Crystal & Case & Functional & Remark & Segregation energy relative to a substitutional site in bulk WSi$_{2}$ (negative = favorable segregation) [eV] \\
\hline
Sb substituting for Si at the (211) twin boundary in C11b WSi2 & substituting for Si 2.0 Å from the boundary plane, one solute atom per 0.85 nm² & r2SCAN meta-GGA & not checked against measurements & 0.08 \\
arsenic on Si sites in the tetragonal WSi$_{2}$(110) / Ti-terminated TiN(111) coincidence interface & substituting on the most compressed Si site, one solute atom per 0.71 nm², matched at 4:9 surface cells, rotated by 0.2°, TiN strained by 1.2% and 0.4% & r2SCAN meta-GGA & not checked against measurements; an idealized interface, with no sites tried inside the TiN & -0.50 \\